Calculated properties

hydroxylated α-cristobalite SiO₂(101) (single silanols, 4.9 OH/nm²), band of the O-H stretch of hydrogen-bonded OH bonded to Hf and Si (one mode per cell) at the reacting site before the step O-HfCl3* + HCOOH → O-HfCl2(O2CH)* + HCl (earlier: HfCl4 binds at O-H and loses Cl as HCl), 1.6 nm² cell
functional: PBEsol
remark: such values missed their lab check in r2SCAN+rVV10
harmonic wavenumber: 3267 cm-1

uncovered (111) face of rhodium, band of the antisymmetric deformation of CH3 bonded to Al (mixed with the antisymmetric deformation of CH3 bonded to Al and Rh; 3 modes per cell) at the reacting site after the step AlMe3 → AlMe2* + Me*, 1.0 nm² cell
functional: rev-vdW-DF2
remark: such values missed their lab check in r2SCAN+rVV10; the product may have lower forms
harmonic vibrational frequency (intensity-weighted average): 1390 cm-1

amorphous InGaZnO₄ surface carrying 6.9 × 10¹⁴ OH/cm², band of the bend of OH bonded to Ga and In (one mode per cell) at the reacting site before the step O-H* + TiCl4 → O-TiCl3* + HCl, 1.2 nm² cell
functional: rev-vdW-DF2
remark: such values missed their lab check in r2SCAN+rVV10; one small patch, and a learned potential made the glass
harmonic wavenumber: 918 cm-1

amorphous HfO₂ surface carrying 6.7 × 10¹⁴ OH/cm², band of the bend of OH bonded to two Hf (the highest in wavenumber of 3 such; one mode per cell) at the reacting site before the step O-H* + SiMe3(NMe2) → O-SiMe3* + HNMe2, 1.2 nm² cell
functional: r2SCAN+rVV10
remark: such values missed their lab check in r2SCAN+rVV10; one small patch, and a learned potential made the glass
harmonic wavenumber: 919 cm-1
ν̃_harm with H replaced by ²H: 686 cm-1

β-Si3N4(0001) with 6.0 NH2 and 6.0 NH per nm², band of the Si-N stretch of NH2 bonded to Hf and Si (mixed with the motion of the slab's own bonds; 5 modes per cell) at the reacting site before the step N-HfCl3* + N2H4 → N-HfCl2(NHNH2)* + HCl (earlier: HfCl4 binds at N-H and loses Cl as HCl), 1.5 nm² cell
functional: rev-vdW-DF2
remark: such values missed their lab check in r2SCAN+rVV10
harmonic vibrational frequency (intensity-weighted average): 771 cm-1

otherwise H-terminated Si(110), band of the twist of SiH2 bonded to C and Ge (mixed with the rock of CH3 bonded to Si; one mode per cell) at the reacting site after the step SiH3CH3(g) → SiH2CH3* + H* (at two bonded surface atoms (bare Ge and bare Ge)), 1.3 nm² cell
functional: rev-vdW-DF2
remark: the product may have lower forms
harmonic wavenumber: 587 cm-1

hydroxylated α-Al₂O₃(11̄02) slab bearing 4.1 terminal and 4.1 bridged OH per square nanometer of surface, band of the Si-O stretch of O bonded to Al and Si (mixed with the Al-O stretch of O bonded to Al and Si; one mode per cell) at the reacting site after the step O-H* + SiMe3(NMe2) → O-SiMe3* + HNMe2, 1.2 nm² cell
functional: PBEsol
remark: such values missed their lab check in r2SCAN+rVV10; the product may have lower forms
harmonic wavenumber: 925 cm-1